a single O adatom on W(100) / transition-state theory on PBEsol with r2SCAN+rVV10's prefactor (remark: the same calculation in r2SCAN+rVV10 missed its lab check on barriers) / rate per path of hopping in the second easiest direction (25 °C): 9.6 s⁻¹ / rate per path of hopping in the second easiest direction (100 °C): 2700 s⁻¹ / rate per path of hopping in the second easiest direction (250 °C): 1.6e+06 s⁻¹ / rate per path of hopping in the second easiest direction (400 °C): 5.8e+07 s⁻¹
a Si dangling bond (backed by two Si and one O) near the interface of SiO2 on Si(001), 1.2 Å into the Si from interface 1, total charge 0, reaction: Si• + NH3 → Si-NH2 + H / RPBE (remark: one path at one site in one model; the bonds that change differ from those named; the released atom ends up bonded, not free; only one step of a longer route, starting from an intermediate; the products have a lower arrangement; not checked against measurements) / reverse barrier: 0.23 eV
unmodified copper (100), ordered monolayer of the carboxylic acid C7HF5O2 (R-COOH → RCOO* + ½ H2, R = pentafluorophenyl) / optB88-vdW on rev-vdW-DF2 geometries (remark: not checked against measurements; a small difference, which magnifies errors) / reaction energy per added molecule (on going from 2.63 to 3.16 per nm², negative if favourable): -1.9 eV / reaction energy per added molecule (on going from 3.16 to 3.94 per nm², negative if favourable): -1.8 eV
cubic yttrium(III) oxide, N on the O site, N↑ − N↓ equivalent to 0 μB at q = +1 and 1 μB at q = 0 / r2SCAN (remark: one charge is never the lowest (negative U); the spin is unsure; one vibration describes it poorly; from an extrapolated curve; such values missed their lab check) / Huang Rhys factor (charge +1, from the geometry of charge 0): 20
gas-phase conversion of VCl₄ to V(CH₃O)Cl₃ via protonolysis by CH₃OH with release of HCl / ωB97M-V//ωB97X-D3(BJ) / Eckart tunneling factor at the highest transition state (100 °C): 1.7 / Eckart tunneling factor at the highest transition state (200 °C): 1.4 / Eckart tunneling factor at the highest transition state (300 °C): 1.3 / Eckart tunneling factor at the highest transition state (400 °C): 1.2
4H-carborundum, complex of vanadium on the Si site and S on the C site, 4H polytype, charge +1, spin 1, on the quasi-cubic site of C and the quasi-cubic site of Si, about C3v symmetry, nucleus: Si with 4 C at 1.85 to 1.93 Å, 2.71 Å from the atom with the most spin, mean of 3 alike / HSE06 / net spin on the atom (in its Voronoi cell): 0.016 electrons / net s spin on the atom (in its PAW sphere): 0.004 electrons / net p spin on the atom (in its PAW sphere): 0.001 electrons / net d spin on the atom (in its PAW sphere): 0.005 electrons
Ga₂O₃ in the amorphous state, Ga atom (bonded to 4 O; 2.94 Å from the defect) at interstitial H (charge -1; as a hydroxyl; nearest metals Ga at 2.4 Å, Ga at 2.5 Å, Ga at 2.7 Å, Ga at 2.7 Å and Ga at 2.8 Å) / LAK on r2SCAN geometries (remark: such values missed their lab check; a learned potential made the glass; metals trap two of the electrons; the sign means little, as η is near 1) / quadrupole coupling C_Q of ⁷¹Ga: 20.4 MHz
short-circuited Rh/o-Hf₀.₅Zr₀.₅O₂/Rh heterostructure (polar Pca2_1 phase, all layers (111)-oriented), 6 cation planes thick, ordered alloy, fcc Rh strained to fit the film, abrupt single-domain model, polarization counted from cubic fluorite, with 1/2 N added for each outermost cation at its top interface, polarized away from the top interface / r2SCAN+rVV10 (remark: not checked against measurements) / out-of-plane polarization in the film's middle as a share of the bulk's: 83 %
hexagonal WSe₂ (2H, P63/mmc) with 6.25% Te occupancy of the Se site (2.0×10²¹ Te atoms/cm³), bulk layered compound, periodic impurities in the neutral charge state, lattice vectors from r2SCAN+rVV10 before doping, SOC off / TASK on r2SCAN+rVV10 geometries (remark: not checked against measurements) / theoretical band gap of the undoped host: 1.395 eV / theoretical gap between the doped cell's filled and empty bands (at the sampled k-points): 1.324 eV
gas-phase dissociation Mg(EtCp)(NH2) → Mg(EtCp) + NH2 / B2GP-PLYP-D3(BJ)//ωB97X-D3(BJ) (remark: not checked against measurements) / bond dissociation energy at 0 K: 3.55 eV
Hf impurity at the Σ7 (21-30)[0001] symmetric tilt grain boundary in hexagonal close-packed Ru, one solute per 0.61 nm² of boundary area / r2SCAN (remark: not checked against measurements; the host has moments that may be an artifact) / free-surface segregation energy from a substitutional site in bulk Ru (negative if bound) (solute left where the cleavage finds it): -1.27 eV
a-In–Ga–Zn–O with cation ratio In:Ga:Zn = 1:4:1, O atom (neighbours Ga at 1.85 Å (which has 4 O), Ga at 1.92 Å (5 O), Ga at 2.09 Å (5 O); 3.06 Å from the defect) at an O vacancy holding one H (charge +1; as H on metal; the missing O was bonded to 1 In, 1 Ga and 1 Zn; nearest metals Ga at 1.9 Å, In at 2.2 Å, Zn at 2.2 Å, Ga at 3.4 Å and Ga at 3.6 Å) / LAK on r2SCAN geometries (remark: such values missed their lab check; a learned potential made the glass) / quadrupole coupling C_Q of ¹⁷O: 4.62 MHz / field-gradient asymmetry η: 0.26
a-In–Ga–Zn–O with cation ratio In:Ga:Zn = 1:3:2, Zn atom (bonded to 5 O at 1.96 to 2.24 Å), quenched structure 6, no defects / r2SCAN (remark: such values missed their lab check; a learned potential made the glass) / quadrupole coupling C_Q of ⁶⁷Zn: -18.0 MHz / field-gradient asymmetry η: 0.88
InAl₃As₄ [P-43m], Fe in an interstitial position, ordered alloy, elemental reference states for all atomic chemical potentials / r2SCAN with HSE06 band edges (remark: a lower state may be missing; not checked against measurements) / formation energy with Fermi level in mid gap: 2.29 eV / most stable charge with Fermi level in mid gap: 1 e
Ta₂AlC [P6₃/mmc], fluorine trapped by the carbon vacancy, F coordination: 3 Ta + 3 Al / PBEsol on rescaled r2SCAN geometries (remark: not checked against measurements; a site further from the vacancy may bind it more) / binding energy of interstitial F to the vacancy (positive if they attract, without zero-point energy): -0.78 eV / binding energy of interstitial F to the vacancy (positive if they attract, with zero-point energy from r2SCAN): -0.81 eV
amorphous In-Ga-Zn oxide (In:Ga:Zn = 2:3:1), O atom (neighbours In at 2.10 Å (which has 5 O), In at 2.13 Å (5 O), In at 2.22 Å (6 O), In at 2.31 Å (6 O)), defect-free, quenched sample 2, 1 eV broadening, energy scale calibrated to ZnO's measured peak / r2SCAN with a full core hole (remark: not checked against measurements; a learned potential made the glass) / peak cross-section of the O K-edge absorption (1st of 3 peaks): 1.09 Mb / peak cross-section of the O K-edge absorption (2nd of 3 peaks): 0.93 Mb / peak cross-section of the O K-edge absorption (3rd of 3 peaks): 0.38 Mb
GeSe₂ in the amorphous state, one N2 molecule, at rest in the deepest energy well of a single cell, centered 3.5 Å from the closest atom of the undisturbed matrix, with a closest contact of 3.53 Å between N and Se / r2SCAN+rVV10 (remark: a learned potential made the glass) / Bader charge of the molecule: -0.04 e / bond length in the molecule: 1.113 Å / largest displacement of an atom of the glass: 0.13 Å / strain energy of the glass: 0.01 eV
indium monophosphide (InP), complex of an In monovacancy and Si on the In site, charge -1, C1 symmetry, local vibrational mode: the highest of 7, mainly a stretch of P-Si / r2SCAN / share of the mode's kinetic energy (on the defect's Si): 0.62 / share of the mode's kinetic energy (on a P 2.25 Å from the defect's Si): 0.30 / share of the mode's kinetic energy (on a P 2.32 Å from the defect's Si): 0.05 / angle of the motion from a ⟨111⟩ direction (for the defect's Si): 17 degrees
gas-phase reaction between Sn(CH₃)₄ and GeH₂ yielding the insertion product Sn(GeH₂CH₃)(CH₃)₃ / ωB97M-V//ωB97X-D3(BJ) / reaction enthalpy at 298 K: -193.3 kJ/mol / Gibbs energy of reaction at 100 °C and 1 bar: -141.3 kJ/mol / Gibbs energy of reaction at 200 °C and 1 bar: -126.8 kJ/mol / Gibbs energy of reaction at 300 °C and 1 bar: -112.2 kJ/mol / Gibbs energy of reaction at 400 °C and 1 bar: -97.7 kJ/mol
(101) surface of α-cristobalite SiO₂ with a single-silanol density of 4.9 nm⁻², C atom (in C6H18Cl2GeSbSi2; bonded to 3 H and Si; one of 6 alike) of the adsorbed product of the step O-GeCl3* + Sb(SiMe3)3 → O-GeCl2(Sb(SiMe3)2)* + SiMe3Cl (earlier: GeCl4 binds at O-H and loses Cl as HCl), at a coverage of 0.61/nm² / HSE06 ΔSCF on r2SCAN+rVV10 geometries (remark: not checked against measurements; the product may have lower forms; less sure, as electrons probably drifted into a level that the hole pulls down) / core-level C 1s binding-energy shift (relative to C bonded to 3 H and Si in gaseous Sb(SiMe3)3): 0.16 eV
amorphous oxide of Ga and Zn in the atomic ratio 1:5, Zn atom (bonded to 4 O; 3.06 Å from the defect) at interstitial H (charge -1; as H on metal; nearest metals Zn at 1.7 Å, Ga at 1.8 Å, Zn at 2.2 Å, Zn at 3.0 Å and Zn at 3.1 Å) / LAK on r2SCAN geometries (remark: such values missed their lab check; a learned potential made the glass; usually not the lowest form at this charge) / quadrupole coupling C_Q of ⁶⁷Zn: 15.0 MHz
amorphous oxide of In and Zn in the atomic ratio 2:1, In atom (bonded to 5 O; 2.93 Å from the defect) at an O vacancy (charge +2; the missing O was bonded to 2 In and 1 Zn; nearest metals Zn at 1.5 Å, In at 2.1 Å, Zn at 2.7 Å, In at 2.9 Å and Zn at 3.1 Å) / r2SCAN (remark: such values missed their lab check, which had only other elements; a learned potential made the glass; the sign means little, as η is near 1) / quadrupole coupling C_Q of ¹¹⁵In: -238 MHz / field-gradient asymmetry η: 0.91
the gas-phase protolysis Sn(N(CH3)2)4 + N2H4 → Sn(N(CH3)2)3(NH2NH) + HN(CH3)2 / ωB97X-D3(BJ) / activation entropy at 298 K and 1 bar (from separated reactants, singlet path): -177.2 J/(mol K) / zero-point contribution to the activation enthalpy (from separated reactants, singlet path): -1.6 kJ/mol
MgF₂ surface with (110) orientation, reaction Mg(NH2)* + F* → Mg vacancy + MgF(NH2)(g) at a top Mg atom (originally bonded to 5 F), 1.58 nm^2 surface supercell / HSE06-D3(BJ)//r2SCAN+rVV10 (remark: not checked against measurements; a state may be metastable) / desorption energy of the etch product: 5.44 eV